- InGaZnO4 in a low-density amorphous state at 4.75 g/cm³, Ga atom (bonded to 4 O; 2.75 Å from the defect) at an O vacancy (charge +2; the missing O was bonded to 1 In, 1 Ga and 1 Zn; nearest metals In at 2.3 Å, Zn at 2.4 Å, Ga at 2.7 Å, Zn at 2.9 Å and Zn at 3.5 Å): HSE06 on r2SCAN geometries (remark: such values missed their lab check; a learned potential made the glass; includes a lasting rearrangement of the glass) ⁷¹Ga quadrupole coupling C_Q (eQV_zz/h) 22.5 MHz